Calculated properties

the reaction Mo(C6H6)2* → Mo(C6H6)* + C6H6* on Mo(321) precovered with 10.8 H per nm², 1.67 nm² cell; harmonic transition-state theory on RPBE//rev-vdW-DF2 (remark: an adsorbate's ring lies on the surface, and has nearly left its metal; no saddle, and the path may rise further; may be too fast, as any rise to the separated fragments isn't counted); log10 k_fwd (s⁻¹) at 200 °C: 9.5; log10 k_fwd (s⁻¹) at 300 °C: 10.1; log10 k_fwd (s⁻¹) at 400 °C: 10.6
RhH(PF3)4* dissociation to RhH(PF3)3* + PF3* on PF3-precovered Rh(111) (1.9 PF3 nm⁻²), 1.57 nm² cell; harmonic transition-state theory on optB88-vdW//rev-vdW-DF2 (remark: the same calculation in rev-vdW-DF2 missed its lab check on clean surfaces' barriers; may be too fast, as any rise to the separated fragments isn't counted); log10 k_fwd (s⁻¹) at 200 °C: 12.2; log10 k_fwd (s⁻¹) at 300 °C: 12.3; log10 k_fwd (s⁻¹) at 400 °C: 12.3; log10 of the reactive sticking probability at 300 °C, assuming no blocking by the layer: 0.0
the reaction Ir(EtCp)(chd)* + O* → Ir(EtCp)* + cyclo[CH(O)CHCH2CH2CHCH]* on Ir(111) precovered with 7.4 O per nm², 1.61 nm² cell, chd: 1,3-cyclohexadiene; harmonic transition-state theory on optB88-vdW//rev-vdW-DF2 (remark: the same calculation in rev-vdW-DF2 missed its lab check on clean surfaces' barriers; includes a transfer of charge that depends on the cell, and is probably overstated; an adsorbed state may be short-lived; DFT didn't follow the whole path; may be too fast, as any rise to the separated fragments isn't counted); log10 of the site-normalized forward rate constant in s⁻¹ at unit coverages, 200 °C: -2.2; log10 of the site-normalized forward rate constant in s⁻¹ at unit coverages, 300 °C: 0.3; log10 of the site-normalized forward rate constant in s⁻¹ at unit coverages, 400 °C: 2.0
RuCl4(ads) → RuCl3(ads) + Cl(ads) on Ru(0001) at an Al precoverage of 13.8 nm⁻², 1.02 nm² cell; harmonic transition-state theory on rev-vdW-DF2 (remark: this method missed its lab check on clean surfaces' barriers; may be too fast, as any rise to the separated fragments isn't counted; further bonds break past the saddle); log10 k_fwd (s⁻¹) at 200 °C: 9.5; log10 k_fwd (s⁻¹) at 300 °C: 10.2; log10 k_fwd (s⁻¹) at 400 °C: 10.6; log10 of the reactive sticking coefficient at 300 °C: 0.0